Co4Pt3Cu5 [Pmm2] by PBE -> net magnetic moment 0.63 μB/atom
KRb2Bi [F-43m] by r²SCAN+D3(BJ) -> mean electron effective mass 0.11 m_e
3R-molybdenum disulfide [R3m], two-dimensional (2D) nanosheet, 3 ML by r²SCAN+rVV10 (remark: doubtful) -> electron affinity 4.44 eV; vs measured: MoS2 (P63/mmc): electron affinity 4 eV
LaRhSi3 [I4mm] by r²SCAN+rVV10 -> density of states within about 0.2 eV of the Fermi level 0.337 states/eV per atom
ordered Cd0.5Zn0.5O [P-4m2], neutral F interstitial (F_i), 32-atom cell, chemical potentials of the pure elements by PBE+D3(BJ) (remark: doubtful: it includes the strain energy of another functional's geometry) -> formation energy -0.51 eV
NbTiGe2 [Cmmm], (010) surface, t_film = 9.5 Å by r²SCAN (remark: doubtful: it includes the strain energy of another functional's geometry) -> surface energy 1.08 J/m2
PtNiAl2 [P2_1], (100) surface, t_film = 4.7 Å by r²SCAN+rVV10 -> density of states within about 0.2 eV of the Fermi level 0.511 states/eV per atom
ordered Cd0.25Zn0.75O [Cm] by PBEsol -> lattice constant a 12.17 Å, lattice constant b 3.302 Å, lattice constant c 5.754 Å, density 6.048 g/cm³, mean distance to the nearest neighbour 1.992 Å, β of the conventional cell 117.7 °
2H-gallium phosphide, (11-20) surface, t_film = 7.7 Å by PBE+D3(BJ) -> ionization energy 5.53 eV; vs measured: GaP (F-43m): ionisation energy 6 eV (approximate)
ordered Zr0.5Ti0.5N [P4/mmm], (110) surface, t_film = 11.0 Å by PBEsol -> density of states within about 0.2 eV of the Fermi level 0.418 states/eV per atom
ordered Mg0.75Zn0.25O [P4/mmm], neutral H interstitial (H_i), biaxial ε_∥ = +1.6% on (001), 32 atoms/cell by PBE -> largest shift of a host atom 0.324 Å
ordered In0.375Ga0.375Al0.25As [Pm] by PET-OMat-S (machine-learned potential) -> shear modulus (Hill average) 32.14 GPa, Young's modulus (Hill average) 80.95 GPa, highest zone-centre vibration of the computed cell 344.2 cm⁻¹, energy of mixing from Ga3AlAs4 and In3AlAs4 in the Pm structure 6.720 meV/atom